DFT results

- F2O6P2Zr [P-3, no. 147], neutral v_F, 33 atoms/cell: rev-vdW-DF2 (remark: doubtful) net spin magnetisation per cell 1 Bohr magnetons
- BaSrPBr [R3m], neutral P vacancy, 28-atom cell: MS0 (remark: doubtful) net spin magnetisation per cell 0.013 Bohr magnetons, max. atomic spin moment m_s 0.005 Bohr magnetons
- Co12Hf2Si7 [P-6, no. 174], neutral v_Hf (18-fold site), 42 atoms/cell: r²SCAN+rVV10 (remark: doubtful: the moment doesn't fit the electron count, so bands are partly filled on this k-mesh) net spin magnetisation per cell 5.185 Bohr magnetons, max. atomic spin moment m_s 1.150 Bohr magnetons
- MoS2Cl3 [P21/c], neutral Mo-on-Cl antisite (site 3 of 3), 24-atom cell: TASK (remark: doubtful) net spin magnetisation per cell 0.325 Bohr magnetons, max. atomic spin moment m_s 1.435 Bohr magnetons
- ordered AlAs0.875Sb0.125 [Cm, no. 8], Pb_Al (site 5 of 8), 1 of 16 replaced: DFT-r2SCAN (remark: doubtful) net spin magnetisation per cell 0.333 Bohr magnetons, max. atomic spin moment m_s 0.039 Bohr magnetons
- ordered BaSe0.25Te0.75 [Cmmm, no. 65], neutral v_Te (site 2 of 2), 32 atoms/cell: r²SCAN+D3(BJ) (remark: doubtful: the moment doesn't fit the electron count, so bands are partly filled on this k-mesh) net spin magnetisation per cell 0.817 Bohr magnetons, max. atomic spin moment m_s 0.020 Bohr magnetons
- LaNi2O4 [C2/c, no. 15], Ba_La, 1 of 4 replaced: N12 net spin magnetisation per cell 5 Bohr magnetons, max. atomic spin moment m_s 0.477 Bohr magnetons
- monoclinic Cu2S3Si, Fe_Si, 1 of 6 replaced: r²SCAN+rVV10 net spin magnetisation per cell 4 Bohr magnetons, max. atomic spin moment m_s 3.426 Bohr magnetons
- O4VZr [C2/m, no. 12], F_O (site 2 of 4), doped with 4.17% fluorine: DFT-r2SCAN net spin magnetisation per cell 7 Bohr magnetons, max. atomic spin moment m_s 1.570 Bohr magnetons
- antifluorite Li2O, Re_Li, 1 of 32 replaced: SCAN+rVV10 net spin magnetisation per cell 4 Bohr magnetons, max. atomic spin moment m_s 2.829 Bohr magnetons
- Cu3Ge5K2O14 [P-1, no. 2], neutral v_O (site 1 of 7), 48 atoms/cell: DFT-PBEsol net spin magnetisation per cell 4 Bohr magnetons, max. atomic spin moment m_s 0.613 Bohr magnetons
- ordered Cd0.5Zn0.5Te [P3m1, no. 156], vanadium dopant on a Zn site, 1 of 9 replaced: DFT-r2SCAN net spin magnetisation per cell 3 Bohr magnetons, max. atomic spin moment m_s 2.707 Bohr magnetons
- BrCoTe [C2/m, no. 12], neutral Co_i, 36 atoms/cell: rVV10 net spin magnetisation per cell 1 Bohr magnetons, max. atomic spin moment m_s 1.256 Bohr magnetons
- GeI2La2 [R-3m, no. 166], P_Ge, 1 of 7 replaced: r²SCAN-L (remark: doubtful) net spin magnetisation per cell 0.373 Bohr magnetons, max. atomic spin moment m_s 0.011 Bohr magnetons
- ordered In0.5Ga0.5MnO3 [R3, no. 146], Ge_Ga, 1 of 4 replaced: DFT-PBEsol net spin magnetisation per cell 33 Bohr magnetons, max. atomic spin moment m_s 3.918 Bohr magnetons
- scheelite-type CaMoO4 [I41/a, no. 88], Lu_Ca, 1 of 8 replaced: DFT-HSE06 net spin magnetisation per cell 1 Bohr magnetons
- BiInO3 [Pnma, no. 62], Ge_Bi, 1 of 8 replaced: DFT-PBEsol net spin magnetisation per cell 1 Bohr magnetons, max. atomic spin moment m_s 0.158 Bohr magnetons
- Mn4O8Sn [C2/m, no. 12], neutral v_O (site 1 of 3), 26 atoms/cell: DFT-r2SCAN (remark: not the ground state) net spin magnetisation per cell 32 Bohr magnetons, max. atomic spin moment m_s 3.506 Bohr magnetons
- Ge2LaO8Ta [I-4, no. 82], In_Ge (site 1 of 2), 1 of 4 replaced: TM net spin magnetisation per cell 1 Bohr magnetons, max. atomic spin moment m_s 0.511 Bohr magnetons
- 6H-SiC [P63mc], Au substituting for Si (site 3 of 3), 1 in 24: v2-sregTM net spin magnetisation per cell 1.016 Bohr magnetons, max. atomic spin moment m_s 0.200 Bohr magnetons
- Cs2MnSnTe4 [P-1, no. 2], Bi_Mn, 1 of 4 replaced: DFT-r2SCAN net spin magnetisation per cell 14 Bohr magnetons, max. atomic spin moment m_s 4.523 Bohr magnetons
- ordered Hf0.2Zr0.8Co [P4/mmm, no. 123], Na_Zr (site 1 of 2), 1 of 16 replaced: DFT-r2SCAN (remark: doubtful) net spin magnetisation per cell 17.52 Bohr magnetons, max. atomic spin moment m_s 1.469 Bohr magnetons
- O4TiZn2 [Imma, no. 74], Li_Zn (4-fold site), 1 of 8 replaced: DFT-r2SCAN (remark: doubtful) net spin magnetisation per cell 0.942 Bohr magnetons
- Na2ScCrSe4 [P2/m], Co substituting for Cr, 1 in 4: DFT-r2SCAN net spin magnetisation per cell 11 Bohr magnetons, max. atomic spin moment m_s 3.091 Bohr magnetons
- Mn8N [Fm-3m, no. 225], O_N, 1 of 4 replaced: DFT-HSE06 net spin magnetisation per cell 114.7 Bohr magnetons, max. atomic spin moment m_s 3.875 Bohr magnetons
- ordered Mg0.125Cd0.375Zn0.5O [Pm, no. 6], N_O (site 8 of 8), 1 of 16 replaced: r²SCAN+D4 net spin magnetisation per cell 1 Bohr magnetons, max. atomic spin moment m_s 0.603 Bohr magnetons
- Nb2O5 [P-1, no. 2], Ru_Nb, 1 of 8 replaced: DFT (LDA) (remark: doubtful: the moment doesn't fit the electron count, so bands are partly filled on this k-mesh) net spin magnetisation per cell 2.277 Bohr magnetons, max. atomic spin moment m_s 1.227 Bohr magnetons
- α′-Ga2S3 [Cc, no. 9], Te_Ga (site 1 of 2), 1 of 24 replaced: DFT-PBEsol net spin magnetisation per cell 1 Bohr magnetons, max. atomic spin moment m_s 0.222 Bohr magnetons
- beta-O5V2, Se_V (4-fold site), 1 of 8 replaced: DFT (LDA) net spin magnetisation per cell 0.990 Bohr magnetons, max. atomic spin moment m_s 0.093 Bohr magnetons
- MoGeO4 [I41md], neutral Ge-on-Mo antisite, 24-atom cell: HSE12 net spin magnetisation per cell 6 Bohr magnetons, max. atomic spin moment m_s 1.313 Bohr magnetons
- Cu3Nb2O8 [P-1], In substituting for Cu (site 1 of 2), 1 in 6: DFT-r2SCAN (remark: not the ground state; doubtful: two programs disagree under PBEsol) net spin magnetisation per cell 4 Bohr magnetons
- LaCo3Ga2 [P6/mmm], In substituting for Ga, 1 in 12: DFT-PBEsol (remark: doubtful: two programs disagree under PBEsol) net spin magnetisation per cell 2.951 Bohr magnetons